DFT results

## amorphous InGaZnO4 (cooled at 270 K/ps), O atom (neighbours Zn at 1.93 Å (which has 4 O), Zn at 1.97 Å (5 O), Zn at 2.03 Å (4 O), Zn at 2.03 Å (5 O)), defect-free, quenched sample 3, rearranged to a lower form, 1 eV broadening, energy scale calibrated to ZnO's measured peak
LAK with a full core hole on r2SCAN geometries results
remark: such values missed their lab check; a learned potential made the glass
photon energy at which the O K-edge absorption cross section first reaches 0.25 Mb: 532.54 eV
O K-edge absorption centroid position in the 528–548 eV window: 538.45 eV
oxygen K-shell absorption peak energy Ep (only peak): 535.4 eV

## amorphous SiO2 surface with an OH density of 4.1 nm⁻², reaction Ru(PhEt)(Et-chd) → Ru(PhEt)* + Et-chd (Ru(PhEt)(Et-chd) = (1-ethyl-1,4-cyclohexadiene)(ethylbenzene)ruthenium) at a full inhibitor layer of (dimethylamino)trimethylsilane (bound by SiMe3(NMe2) + H* → SiC3H9* + C2H7N; 2.8 per nm²), less one molecule per cell,, supercell area of 1.45 nm²
HSE06-D3(BJ)//r2SCAN+rVV10 results
remark: not checked against measurements; a spectator ligand has slipped on or left its metal; one patch of a glass that a learned potential made; the slab has a lower form
ΔEr for non-interacting reactants going to non-interacting products: 1.98 eV

## gaseous BMe2(NEtMe), name: (ethylmethylamino)dimethylborane
PBE0-D3(BJ)//ωB97X-D3(BJ) results
vertical ionization energy: 8.66 eV

## c-Si, Se–vacancy pair, charge +1, spin 1/2, about Cs symmetry, nucleus: Si with 4 Si at 2.36 Å, 3.81 Å from the atom with the most spin
PBEsol on HSE06 geometries results
net spin within the atom's Voronoi cell: 0.034 electrons

## hexagonal La2O3 [P-3m1, #164], Zn substituting for La, M_tot = 1 μ_B at q = -2, M_tot = 0 μ_B at q = -3
r2SCAN results
remark: one charge is never the lowest (negative U)
mass-weighted atomic displacement between the relaxed -2 and -3 charge states: 4.69 amu^½ Å
ΔR_max between charge states -2 and -3: 0.46 Å

## Co2(CO)8 adsorbed on bare CoSi2(111), ending in a Si-Co-Si trilayer, coverage 0.91 per nm², intact
r2SCAN+rVV10 results
remark: at best metastable, as a reacted form is lower in r2SCAN+rVV10
Bader charge on the adsorbate (net, positive for electron loss): -0.94 e
work function change upon adsorption: -0.50 eV

## CH3CNCH3* → CH3NCCH2* + H* step on the Si-terminated IrSi(011) slab (axes b < a < c)
rev-vdW-DF2 results
remark: this method missed its lab check
Ea from the adsorbed reactant: 1.14 eV

## TaAs [I4_1md, #109], freestanding [110]-oriented nanowire, 0.8 nm in diameter,, 14 atoms per unit cell, composition Ta7As7, T = 300 K, transport along the wire axis
r2SCAN results
remark: not checked against measurements; partly reconstructed from the ideal cut; gapped, so only thermal carriers conduct and the value is very unsure
ballistic conductance Gb: 0.664 G₀
Sharvin conductance per unit area: 0.103 ×10¹⁵ S/m²
ballistic conductance per unit area relative to bulk: 2.35
relative conductivity σ/σ_bulk (constant-τ approximation, same τ for both): 1.72

## reaction Ni(CH3N(CH3)CH2C(CH3)O)* → Ni* + CH3N(CH3)CH2C(CH3)O* on Ni-terminated δ-Ni2Si(100) (axes b < a < c)
r2SCAN+rVV10//rev-vdW-DF2 results
remark: this method puts whole depositions too far uphill
energy change of the surface reaction, each species adsorbed on its own: 0.12 eV

## monoclinic HfO2 [P2_1/c, #14], Al substituting for Hf paired with N substituting for O, charge -1, spin 1/2, on the O site with 3 Hf at a mean 2.08 Å, about C1 symmetry, nucleus: Hf with 6 O at 2.03 to 2.28 Å and 1 N at 2.17 Å, 2.17 Å from the atom with the most spin
PBEsol on HSE06 geometries results
remark: this charge is never the stable one
net spin within the atom's Voronoi cell: 0.004 electrons

## an extra Mo atom in porous organosilicate glass (SiCOH) with two methyl groups to three Si, charge 0, mean over cells' lowest sites
r2SCAN results
remark: this method missed its lab check; the glass is a bond-switching model
minimum interatomic distance to Mo: 1.72 Å

## gaseous SiHCl2Br, name: bromodichlorosilane
B2GP-PLYP-D3(BJ)//ωB97X-D3(BJ) results
remark: not checked against measurements
EA_adiab: 0.63 eV
negative-ion vertical detachment energy: 2.66 eV

## single water molecule incorporated molecularly or as two hydroxyl groups in amorphous indium gallium zinc oxide (In:Ga:Zn = 10:1:1)
HISS results
remark: a learned potential made the glass; not checked against measurements, and a related check on crystals missed
standard deviation over sites beside voids of the energy as two hydroxyls less that as the whole molecule: 0.46 eV

## reaction IrF2Cl2(g) → IrFCl2(g) + F(g)
ωB97M-V//ωB97X-D3(BJ) results
remark: not checked against measurements
D_0: 3.25 eV

## unsupported (101) nanosheet comprising 6 cationic layers of t-HfO2 (P42/nmc), indexing cell: 3.6 × 3.6 × 5.2 Å, surfaces: bare, defects per 45 Å² cell: 2 In_Hf and 1 V_O, dopant position: second cation layer
one-shot HSE06 on r2SCAN+rVV10 orbitals and geometries results
remark: the same calculation in r2SCAN+rVV10 missed its lab check; the doped film is only metastable; the doped film is only metastable with the dopants in the middle
segregation energy from the film's middle (negative if favorable): -0.838 eV per In

## isolated neutral Rb–I diatomic system, lowest-energy electronic solution found, interaction potential in units of the bare nucleus–nucleus Coulomb energy
scalar-relativistic r2SCAN results
remark: not checked against measurements
ratio of the interatomic potential to the unscreened nuclear Coulomb repulsion at 1.3 Å: 0.00399
ratio of the interatomic potential to the unscreened nuclear Coulomb repulsion at 1.4 Å: 0.00305
ratio of the interatomic potential to the unscreened nuclear Coulomb repulsion at 1.5 Å: 0.00233
ratio of the interatomic potential to the unscreened nuclear Coulomb repulsion at 1.6 Å: 0.00179
ratio of the interatomic potential to the unscreened nuclear Coulomb repulsion at 1.8 Å: 0.00103
ratio of the interatomic potential to the unscreened nuclear Coulomb repulsion at 2 Å: 0.000510

## gas-phase dissociative ionization e⁻ + ZnEt(NiPr2) → Zn(NiPr2)⁺ + C2H5 + 2 e⁻
ωB97M-V//ωB97X-D3(BJ) results
remark: not checked against measurements; a ground state's spin is unsure
0 K thermochemical threshold energy: 10.01 eV

## Mo (110), bare, reaction SiMe3(NMe2) → SiC4H12N* + CH3* (SiMe3(NMe2) = (dimethylamino)trimethylsilane), supercell area of 1.12 nm²
optB88-vdW//r2SCAN+rVV10 results
remark: not checked against measurements
energy change from isolated reactants to adsorbed products, surface annealed: -1.88 eV

## pyridine/Ru(0001), clean surface, 0.99 intact molecules per nm²
rev-vdW-DF2 results
remark: the same calculation in r2SCAN+rVV10 missed its lab check
E_slab+ads − E_slab − E_ads,free: -2.45 eV

## Bi-for-N substitution in a suspended h-BN monolayer
HSE06 results
remark: such values missed their lab check
charge-state transition level (+1/0) referenced to the VBM: 0.35 eV
ε(+1/0) vs. vacuum: -6.22 eV
acceptor ionization energy (0/−1): 5.42 eV
ε(0/-1) vs. vacuum: -1.15 eV

## XeF2 adsorbed on the bare (111) facet of Pt, coverage 0.94 per nm², reacted: split into Xe (on Pt) and 2 × F (on Pt), 2 Xe-F bonds opened
rev-vdW-DF2 results
remark: the same calculation in r2SCAN+rVV10 missed its lab check; other products may be lower
reaction energy for chemisorption from the gas, with reaction at the surface (negative = exothermic): -2.58 eV

## the second transition state in the aqueous oxidation of the Ge-H bond of Ge(SiH3)F2-H (a cluster model of SiGe) by peracetic acid, 3 further explicit waters, etchant at 1 mol/L, multistep oxidation; at this point: H-O forms, Ge-H breaks, O-O breaks and H transfer
ωB97M-V/SMD//B3LYP-D4 results
remark: probably too high, as this functional overestimates saddles with a long O-O bond
WBI(Ge–H_leaving): 0.58
q_IAO(central Ge): 1.19 e
q_IAO(leaving H): -0.01 e

## O-site F dopant in amorphous InGaZnO (In/Ga/Zn = 2/1/1), on a host O site, original nearest neighbours Zn (1.91 Å), Zn (1.95 Å), In (2.13 Å) and In (2.14 Å)
HISS results
remark: a learned potential made the glass; not checked against measurements; one site in one model; may include the glass's own relaxation; includes a lasting rearrangement of the glass
charge-state transition level (+1/−1) under the CBM: -0.26 eV

## clean TiN (100) facet, tetrakis(dimethylamido)molybdenum adsorbed on a full inhibitor layer of butanethiol (bound by BuSH → C4H9S* + ½ H2; 5.6 per nm²), less one molecule per cell,, supercell area of 1.78 nm²
r2SCAN+rVV10 results
remark: its electronic state is in doubt; the reference layer relaxed to a lower form
d_min(H_molecule–H_inhibitor): 2.12 Å
h(Mo) of the precursor above the uppermost heavy atom of the unperturbed layer: 3.3 Å
net Bader charge of the adsorbed molecule: 0.27 e